Simulation summary

crystal & symmetry & functional & remark & result \\
\hline
TiNbSn$_{2}$ & P2/m & r2SCAN & the magnetic order is undecided & maximum atomic magnetic moment μ$_{max}$ 0.24 μ_B; volume magnetization μ$_{0M}$ 0.00 T; Fermi-level spin polarization magnitude 0.00 %; energy of the lowest non-ferromagnetic order relative to the ferromagnetic state 0.0 meV per magnetic atom \\
YMnFeB$_{2}$ & I-4m2 & r2SCAN & the magnetic order is undecided & maximum atomic magnetic moment μ$_{max}$ 2.01 μ_B; volume magnetization μ$_{0M}$ 0.00 T; Fermi-level spin polarization magnitude 0.00 %; energy of the lowest non-ferromagnetic order relative to the ferromagnetic state -2 meV per magnetic atom \\
NiMnO$_{2}$ & P3m1 & r2SCAN & - & maximum atomic magnetic moment μ$_{max}$ 3.67 μ_B; volume magnetization μ$_{0M}$ 0.00 T; energy of the lowest non-ferromagnetic order relative to the ferromagnetic state -161 meV per magnetic atom \\
U$_{2}$IrZn$_{3}$ & R-3m & r2SCAN & - & maximum atomic magnetic moment μ$_{max}$ 2.33 μ_B; volume magnetization μ$_{0M}$ 0.00 T; Fermi-level spin polarization magnitude 0.00 %; energy of the lowest non-ferromagnetic order relative to the ferromagnetic state -54 meV per magnetic atom \\
2H-NbSe$_{2}$ & - & r2SCAN+rVV10 & the magnetic order is undecided & maximum atomic magnetic moment μ$_{max}$ 0.52 μ_B; volume magnetization μ$_{0M}$ 0.15 T; Fermi-level spin polarization magnitude 62 %; energy of the lowest non-ferromagnetic order relative to the ferromagnetic state 3 meV per magnetic atom \\
La2Cu2O5 & Cc & r2SCAN+U & - & maximum atomic magnetic moment μ$_{max}$ 0.62 μ_B; volume magnetization μ$_{0M}$ 0.00 T; energy of the lowest non-ferromagnetic order relative to the ferromagnetic state -80 meV per magnetic atom \\
NiPd$_{4}$Hg$_{3}$ & P4/mmm & r2SCAN & the magnetic order is undecided & maximum atomic magnetic moment μ$_{max}$ 0.97 μ_B; energy of the lowest non-ferromagnetic order relative to the ferromagnetic state -0.8 meV per magnetic atom \\
AuRuF7 & P21/m & r2SCAN+rVV10 & the magnetic order is undecided & maximum atomic magnetic moment μ$_{max}$ 1.52 μ_B; volume magnetization μ$_{0M}$ 0.00 T; energy of the lowest non-ferromagnetic order relative to the ferromagnetic state -10 meV per magnetic atom \\
SrNd$_{2}$Cu$_{2}$O$_{6}$ & I4/mmm & r2SCAN & 4f moments left out & maximum atomic magnetic moment μ$_{max}$ 0.49 μ_B; volume magnetization μ$_{0M}$ 0.00 T; energy of the lowest non-ferromagnetic order relative to the ferromagnetic state -73 meV per magnetic atom \\
NaTiHg & P2$_{1}$/m & r2SCAN & - & maximum atomic magnetic moment μ$_{max}$ 1.05 μ_B; volume magnetization μ$_{0M}$ 0.00 T; Fermi-level spin polarization magnitude 0.00 % \\
TiMnAs & P-62m & r2SCAN & the magnetic order is undecided & maximum atomic magnetic moment μ$_{max}$ 3.03 μ_B; volume magnetization μ$_{0M}$ 0.20 T; Fermi-level spin polarization magnitude 7 %; energy of the lowest non-ferromagnetic order relative to the ferromagnetic state -32 meV per magnetic atom \\
MgMoCo & Imma & r2SCAN & - & maximum atomic magnetic moment μ$_{max}$ 1.41 μ_B; volume magnetization μ$_{0M}$ 0.00 T; Fermi-level spin polarization magnitude 0.00 %; energy of the lowest non-ferromagnetic order relative to the ferromagnetic state -31 meV per magnetic atom \\